DFT results

Within r2SCAN meta-GGA, orthorhombic Hf2TiVO8 in No. 21 (remark: doubtful) is found to have a N(E) within ~0.4 eV of E_F of 0.260 states/eV per atom and a degree of spin polarisation around E_F of 99.58 %.

A neutral selenium-on-tellurium antisite defect (site 3 of 3) in trigonal Cd6SSe2Te3 in No. 156 (calculated in a cell of 36 atoms) was studied in HSE06@PBE, where its calculated largest energy gap near the Fermi level equals 0.841 eV and its calculated gap between the highest occupied and lowest unoccupied levels equals 0.841 eV.

A (100)-oriented surface of tetragonal ordered Hf0.5Ti0.5O2 in No. 119 (3.9 Å thick) was studied in PBEsol+U, where its surface formation energy equals 0.86 J/m².

cubic Nb6BiSb in No. 200 was studied in DFT (PBEsol), where its N(E) within ~0.4 eV of E_F equals 0.685 states/eV per atom.

A (111)-oriented surface of awaruite (Ni3Fe) (6.0 Å thick) was studied in SevenNet-l3i5 (machine-learned potential), where its surface formation energy equals 2.12 J/m².

A sheet of ScGeBiTe4 in R3m (1 layer) was studied in HSE06 hybrid DFT, where its calculated direct gap E_g,dir equals 1.270 eV.

A (110)-oriented surface of tetragonal MoFePtNi in No. 99 (5.7 Å thick) was studied in DFT (PBE), where its magnetization M equals 0.81 Bohr magnetons per atom.

An atomically thin sheet of 4H-tin(IV) selenide (number of layers: 1) was studied in PBE+D3(BJ), where its cleavage energy E_cl equals 0.36 J/m².